{"compound": "Zn2SnO4 (P4122) with 25% of the Sn sites occupied by Mo (3.1×10²¹ cm⁻³)", "system": "periodic neutral impurities, r2SCAN lattice of the undoped host, spin-orbit coupling neglected", "method": "TASK on r²SCAN geometries", "remark": "not checked against measurements", "net magnetisation per impurity atom [μB]": 2, "Mo magnetic moment [μB]": 1.81, "spin moment on the atoms adjacent to Mo [μB]": -0.05}
{"compound": "cubic BN (F-43m) with Ge/(Ge+N) = 6.25% (5.3×10²¹ cm⁻³)", "system": "periodic impurity array (q = 0), undoped r2SCAN latt. params., site sym. -43m, w/o SOC", "method": "LAK on r²SCAN geometries", "remark": "not checked against measurements; another form is close in energy, and other methods may prefer it; its carriers are neither clearly free nor bound", "net magnetisation per impurity atom [μB]": 1, "Ge magnetic moment [μB]": 0.33, "spin moment on the atoms adjacent to Ge [μB]": 0.24}
{"compound": "Zn2SnO4 (P4122) with 3.12% of the Zn atoms replaced by W (7.7×10²⁰ cm⁻³)", "system": "neutral impurity under periodic boundary conditions, site surrounded by 6 O, site-symmetry group 2, cell held at the undoped r2SCAN lattice, without spin-orbit coupling", "method": "DFT (r2SCAN)", "remark": "not checked against measurements", "net magnetisation per impurity atom [μB]": 3, "W magnetic moment [μB]": 2.27, "spin moment on the atoms adjacent to W [μB]": 0.12}
{"compound": "1.56 at.% V-substituted Ge (Fd-3m, impurity density 6.8×10²⁰ cm⁻³)", "system": "periodic neutral impurities, r2SCAN lattice of the undoped host, spin-orbit coupling neglected, conduction band minimum taken at the L point", "method": "DFT (r2SCAN)", "remark": "not checked against measurements", "net magnetisation per impurity atom [μB]": 2.35, "V magnetic moment [μB]": 2.06, "spin moment on the atoms adjacent to V [μB]": -0.14}
{"compound": "AlSb (F-43m) at a substitutional C doping level of 5.4×10²⁰ cm⁻³ (Al-site dopant fraction x = 3.12%)", "system": "periodic doping, neutral charge state, lattice vectors held at pristine r2SCAN+rVV10 values, SOC off", "method": "TASK on r²SCAN geometries", "remark": "not checked against measurements", "net magnetisation per impurity atom [μB]": 0.84, "C magnetic moment [μB]": 0.11, "spin moment on the atoms adjacent to C [μB]": 0.26}
{"compound": "2H-MoTe2 (space group P63/mmc) doped with 1.6×10²¹ cm⁻³ fluorine occupying 6.25% of the tellurium sites", "system": "bulk, neutral dopants in a periodic supercell, pristine r2SCAN+rVV10 lattice constants, 3m site symmetry, SOC neglected", "method": "r²SCAN on r²SCAN+rVV10 geometries", "remark": "not checked against measurements; another form is close in energy, and other methods may prefer it", "net magnetisation per impurity atom [μB]": 0.70, "F magnetic moment [μB]": 0.00, "spin moment on the atoms adjacent to F [μB]": 0.64}
{"compound": "ZnSe (F-43m) with Sb on 6.25% of the Se sites (1.4×10²¹ cm⁻³)", "system": "periodic array of neutral dopants, at the undoped r2SCAN lattice, no spin-orbit coupling", "method": "HSE06 on r²SCAN geometries", "remark": "not checked against measurements; unreliable, as the coarse k-mesh may polarize the carriers falsely; its carriers are neither clearly free nor bound", "net magnetisation per impurity atom [μB]": 1, "Sb magnetic moment [μB]": 0.35, "spin moment on the atoms adjacent to Sb [μB]": 0.09}
{"compound": "cubic BN (F-43m) with Si/(Si+N) = 1.56% (1.3×10²¹ cm⁻³)", "system": "periodic impurity array (q = 0), undoped r2SCAN latt. params., site sym. 3m, w/o SOC", "method": "TASK on r²SCAN geometries", "remark": "not checked against measurements; another form is close in energy, and other methods may prefer it", "net magnetisation per impurity atom [μB]": 1, "Si magnetic moment [μB]": 0.22, "spin moment on the atoms adjacent to Si [μB]": 0.29}
{"compound": "4H-SiC (space group P6₃mc) with 1.56% of the C atoms replaced by Mg (7.6×10²⁰ cm⁻³)", "system": "neutral dopants in a periodic supercell, hexagonal site with 4 Si neighbours, lattice fixed at the undoped host's r2SCAN values, site symmetry m, without spin-orbit coupling", "method": "DFT (r2SCAN)", "remark": "not checked against measurements; another form is close in energy, and other methods may prefer it", "net magnetisation per impurity atom [μB]": 2, "Mg magnetic moment [μB]": 0.09, "spin moment on the atoms adjacent to Mg [μB]": 0.53}
{"compound": "AlN (hexagonal, P63mc) with 2.78% C occupancy on the Al site (1.3×10²¹ cm⁻³)", "system": "periodic charge-neutral dopants, lattice of the undoped crystal from r2SCAN, site point group m, no spin-orbit coupling", "method": "HSE06 on r²SCAN geometries", "remark": "not checked against measurements", "net magnetisation per impurity atom [μB]": 1, "C magnetic moment [μB]": 0.44, "spin moment on the atoms adjacent to C [μB]": 0.03}
{"compound": "2H-MoS2 (P63/mmc) with I on 2.08% of the S sites (7.7×10²⁰ cm⁻³)", "system": "bulk layered crystal, periodic array of neutral dopants, at the undoped r2SCAN+rVV10 lattice, no spin-orbit coupling", "method": "HSE06 on r²SCAN+rVV10 geometries", "remark": "not checked against measurements; unreliable, as the coarse k-mesh may polarize the carriers falsely; its carriers are neither clearly free nor bound", "net magnetisation per impurity atom [μB]": 1, "I magnetic moment [μB]": 0.05, "spin moment on the atoms adjacent to I [μB]": 0.83}
{"compound": "cubic SrTiO3 (Pm-3m) with W on 6.25% of the Ti sites (1.0×10²¹ cm⁻³)", "system": "periodic array of neutral dopants, at the undoped r2SCAN lattice, site symmetry m-3m", "method": "DFT (r2SCAN)", "remark": "not checked against measurements; the moment in the relaxation may come from a coarse k-mesh", "net magnetisation per impurity atom [μB]": 0.94}
{"compound": "4H-SiC (space group P6₃mc) with 1.56% of the Si atoms replaced by O (7.6×10²⁰ cm⁻³)", "system": "neutral dopants in a periodic supercell, hexagonal site with 4 C neighbours, lattice fixed at the undoped host's r2SCAN values, site symmetry m, without spin-orbit coupling", "method": "HSE06 on r²SCAN geometries", "remark": "not checked against measurements; another form is close in energy, and other methods may prefer it", "net magnetisation per impurity atom [μB]": 2, "O magnetic moment [μB]": 0.12, "spin moment on the atoms adjacent to O [μB]": 0.78}
{"compound": "ZnO (hexagonal, P63mc) with 6.25% Mn occupancy on the Zn site (2.6×10²¹ cm⁻³)", "system": "periodic neutral impurities, r2SCAN lattice of the undoped host, spin-orbit coupling neglected", "method": "HSE06 on r²SCAN geometries", "remark": "not checked against measurements", "net magnetisation per impurity atom [μB]": 5, "Mn magnetic moment [μB]": 4.50, "spin moment on the atoms adjacent to Mn [μB]": 0.17}
{"compound": "Te-site-doped 2H-MoTe2 (P63/mmc) with an atomic ratio P/(Te + P) of 1.56% (4.1×10²⁰ cm⁻³)", "system": "layered bulk, neutral dopants in a periodic supercell, undoped r2SCAN+rVV10 lattice parameters, without SOC", "method": "TASK on r²SCAN+rVV10 geometries", "remark": "not checked against measurements; its carriers are neither clearly free nor bound", "net magnetisation per impurity atom [μB]": 0.98, "P magnetic moment [μB]": 0.18, "spin moment on the atoms adjacent to P [μB]": 0.22}
{"compound": "cubic SrTiO3 (Pm-3m) with Nb on 12.5% of the Ti sites (2.1×10²¹ cm⁻³)", "system": "periodic array of neutral dopants, at the undoped r2SCAN lattice, no spin-orbit coupling", "method": "HSE06 on r²SCAN geometries", "remark": "not checked against measurements; forms that distort the whole host were lower; unreliable, as the coarse k-mesh may polarize the carriers falsely", "net magnetisation per impurity atom [μB]": 0.29, "Nb magnetic moment [μB]": 0.00, "spin moment on the atoms adjacent to Nb [μB]": -0.01}
{"compound": "cubic In2O3 (Ia-3) doped with 1.9×10²¹ cm⁻³ Pb (6.25% of the In sites)", "system": "neutral impurity under periodic boundary conditions, site surrounded by 6 O, site-symmetry group 2, cell held at the undoped r2SCAN lattice, without spin-orbit coupling", "method": "HSE06 on r²SCAN geometries", "remark": "not checked against measurements; another form is close in energy, and other methods may prefer it; unreliable, as the coarse k-mesh may polarize the carriers falsely; its carriers are neither clearly free nor bound", "net magnetisation per impurity atom [μB]": 1, "Pb magnetic moment [μB]": 0.31, "spin moment on the atoms adjacent to Pb [μB]": 0.49}
{"compound": "InSb (F-43m) at a substitutional Ge doping level of 9.0×10²⁰ cm⁻³ (In-site dopant fraction x = 6.25%)", "system": "periodic doping, neutral charge state, lattice vectors held at pristine r2SCAN+rVV10 values, SOC off", "method": "LAK on r²SCAN geometries", "remark": "not checked against measurements; its carriers are neither clearly free nor bound", "net magnetisation per impurity atom [μB]": 0.16, "Ge magnetic moment [μB]": 0.02, "spin moment on the atoms adjacent to Ge [μB]": 0.07}
{"compound": "heavily tin-doped InAlP2 (P-4m2) with 12.5% indium-site substitution (1.4×10²¹ cm⁻³)", "system": "long-range-ordered alloy, periodic impurities in the neutral charge state, lattice vectors from r2SCAN before doping, defect point group -42m", "method": "DFT (r2SCAN)", "remark": "not checked against measurements; the moment in the relaxation may come from a coarse k-mesh", "net magnetisation per impurity atom [μB]": 0.64}
{"compound": "2H-MoSe2 (P63/mmc) with Cl on 2.08% of the Se sites (6.7×10²⁰ cm⁻³)", "system": "bulk layered crystal, periodic array of neutral dopants, at the undoped r2SCAN+rVV10 lattice, site symmetry 3m, no spin-orbit coupling", "method": "HSE06 on r²SCAN+rVV10 geometries", "remark": "not checked against measurements; another form is close in energy, and other methods may prefer it; unreliable, as the coarse k-mesh may polarize the carriers falsely", "net magnetisation per impurity atom [μB]": 0.19, "Cl magnetic moment [μB]": 0.00, "spin moment on the atoms adjacent to Cl [μB]": 0.19}
{"compound": "4H-SiC (P63mc) with Tl on 6.25% of the Si sites (3.0×10²¹ cm⁻³)", "system": "periodic array of neutral dopants, site beside 4 C (hexagonal), at the undoped r2SCAN lattice, site symmetry 3m, no spin-orbit coupling", "method": "DFT (r2SCAN)", "remark": "not checked against measurements; another form is close in energy, and other methods may prefer it; its carriers are neither clearly free nor bound", "net magnetisation per impurity atom [μB]": 0.44, "Tl magnetic moment [μB]": 0.05, "spin moment on the atoms adjacent to Tl [μB]": 0.22}
{"compound": "3C-SiC (space group F-43m) with 0.926% of the Si atoms replaced by In (4.5×10²⁰ cm⁻³)", "system": "neutral impurities periodically arranged on sites of -43m symmetry, cell dimensions from r2SCAN for the undoped crystal", "method": "DFT (r2SCAN)", "remark": "not checked against measurements", "net magnetisation per impurity atom [μB]": 0.40}